Calculated properties

## orthorhombic Ru3CoRh2Al6 in Cmmm
SG4 results
D(E) averaged from about 0.4 eV below to about 0.4 eV above E_F: 0.496 states/eV per atom

## KSnF3 in R-3
r2SCAN results
hole effective mass (harmonic mean over directions): 2.354 m_e

## Cd3ZnTe2Se2 in C2
rMS-RPBEl results
formation energy per atom: -0.50 eV/atom

## tetragonal Cs2SnBr4I2 in I4/mmm
PET-OMAD-S (machine-learned potential) results
elastic stiffness constant C44: 8.09 GPa
ν (Hill average): 0.262
polycrystalline longitudinal elastic wave velocity v_l: 2.007 km/s
transverse acoustic velocity v_T in polycrystalline form: 1.139 km/s
θ_D^el: 112.3 K

## rhombohedral ZnCN2 in R-3m
LDA results
conduction-band effective mass: 0.70 m_e

## orthorhombic ZnSnO3 in Pnc2, neutral V_O defect (site 4 of 4), 40-atom cell, from the pure elements
MACE-MPA-0+D3(BJ) (machine-learned potential) results
ΔE_f: 3.90 eV

## tetragonal MoCo2Ni (100) in I-4m2, 3.5 Å film
EAM (force field) results
specific surface energy: 2.01 J/m2

## V10Mo in C2/m, (001) surface, 5.6 Å film
r2SCAN results
D(E) averaged from about 0.2 eV below to about 0.2 eV above E_F: 1.304 states/eV per atom

## orthorhombic Sr2Pd2Ga (100) in Immm, 6.5 Å film
r2SCAN results
vacuum work function: 2.67 eV

## tetragonal MoCo3Ni4 (100) in I4/mmm, 8.7 Å film
HISS results
calculated VBM–CBM gap: 0.00 eV

## Bi5SbS3Te6, neutral V_S defect (site 2 of 3) in a sheet, 30-atom cell
HSE03 results
remark: doubtful: the cells may differ in a second way, such as a distortion that only some of them made, so their differences needn't come from the stated change
calculated largest energy gap near the Fermi level: 1.069 eV
calculated electronic gap between occupied and empty levels: 1.069 eV

## tetragonal LaZnAl in P4/nmm
r²SCAN+SOC results
D(E) averaged from about 0.4 eV below to about 0.4 eV above E_F: 0.716 states/eV per atom

## Nb11W5 in Pm-3m, neutral C interstitial, 32-atom cell, W-rich
r2SCAN results
ΔE_f: -0.58 eV

## hexagonal Rh2Al5 in P63/mmc
r2SCAN results
D(E) averaged from about 0.4 eV below to about 0.4 eV above E_F: 0.154 states/eV per atom

## tetragonal Cu2MnSiS4 in I-42m, neutral Cu_Si defect, 32-atom cell, from the pure elements
BEEF-vdW results
remark: doubtful: it includes the strain energy of another functional's geometry
ΔE_f: 1.70 eV

## RhPtPd2Ga2 in Pmc21
SG4 results
remark: doubtful: it includes the strain energy of another functional's geometry
formation energy per atom: -0.60 eV/atom